Computed values

formula  space group  case  theory  remark  net spin moment [μB per atom]
trigonal Cs2MoI3Br3  P-3m1  +1% biaxial strain in the (0001) plane  PBEsol  -  0.22
layered lithium chromite  -  -0.8% uniaxial strain along [0001]  PBEsol  not the ground state  0.75
cubic TiIrCoPt  F-43m  -  r²SCAN+rVV10  -  0.44
cubic Ti3Si  Fm-3m  -  r2SCAN  -  0.45